Simulation summary

Crystal  Symmetry  experiment  Method  Result
LiNiVO4  Pnma  LiNiVO4 (spinel, Fd-3m): density = 4.328 g/cm³ (X-ray density)  r2SCAN+U  D_calc 4.07 g cm⁻³; energy above the convex hull of competing phases 36 meV per atom
K₃Fe₂Co₁₀As₃₆  #147  -  PBEsol  D_calc 6.98 g cm⁻³; energy above the convex hull of competing phases -10 meV per atom; total density of states (TDOS) at E_F 0.24 per eV per atom
Mo₈Si₁₅S  #99  -  r2SCAN  D_calc 6.30 g cm⁻³; energy above the convex hull of competing phases 104 meV per atom; cohesive energy 5.32 eV atom⁻¹; total density of states (TDOS) at E_F 0.14 per eV per atom
PdCu₂Zn₅  #139  -  r2SCAN  D_calc 8.84 g cm⁻³; energy above the convex hull of competing phases 15 meV per atom; cohesive energy 2.64 eV atom⁻¹; total density of states (TDOS) at E_F 0.26 per eV per atom
SrCa₂SnTe₄  #139  -  r2SCAN+rVV10  D_calc 4.95 g cm⁻³; energy above the convex hull of competing phases 27 meV per atom; cohesive energy 4.00 eV atom⁻¹
AgBr  #194  AgBr (Fm-3m): density = 6.5 g/cm³ (298 K)  rev-vdW-DF2  D_calc 5.46 g cm⁻³
LiVO₂  #12  LiVO2 (R-3m): density = 4.4 g/cm³  r2SCAN+U  D_calc 4.17 g cm⁻³; energy above the convex hull of competing phases -26 meV per atom
rutile TiO2  P42/mnm  density = 4.2 g/cm³ (rutile), cohesive energy = 6.63 eV per atom (rutile)  r2SCAN+rVV10  D_calc 4.28 g cm⁻³; energy above the convex hull of competing phases 9 meV per atom; cohesive energy 6.91 eV atom⁻¹
Th3Pd2Ge4  C2/m  -  r2SCAN  D_calc 10.06 g cm⁻³; energy above the convex hull of competing phases -33 meV per atom; cohesive energy 5.53 eV atom⁻¹; total density of states (TDOS) at E_F 0.38 per eV per atom
NbMnCo2  Imm2  -  r2SCAN  D_calc 8.31 g cm⁻³; energy above the convex hull of competing phases 160 meV per atom; cohesive energy 4.83 eV atom⁻¹; total density of states (TDOS) at E_F 0.61 per eV per atom
wurtzite BeTe  -  BeTe (F-43m): cohesive energy = 661 kJ/mol (heats of formation); BeTe (zincblende, F-43m): density = 5.09 g/cm³ (calculated (X-ray) density)  r2SCAN+rVV10  D_calc 5.03 g cm⁻³; energy above the convex hull of competing phases 6 meV per atom; cohesive energy 3.64 eV atom⁻¹
LiNbO3-type PbNiO₃  -  -  r2SCAN+U  D_calc 8.81 g cm⁻³; energy above the convex hull of competing phases -19 meV per atom
K₄Sc₁₄S₂₁  #8  -  r2SCAN  D_calc 2.71 g cm⁻³; energy above the convex hull of competing phases 24 meV per atom; cohesive energy 5.24 eV atom⁻¹; total density of states (TDOS) at E_F 0.29 per eV per atom
Sc₂ZrTe₄  #11  -  PBEsol  D_calc 6.14 g cm⁻³; energy above the convex hull of competing phases 24 meV per atom; total density of states (TDOS) at E_F 0.60 per eV per atom
NiIr3Zn4  Im-3m  -  revTPSS  D_calc 14.35 g cm⁻³; total density of states (TDOS) at E_F 0.53 per eV per atom
CsHf₂N₃  #139  -  r2SCAN  D_calc 9.16 g cm⁻³; cohesive energy 6.06 eV atom⁻¹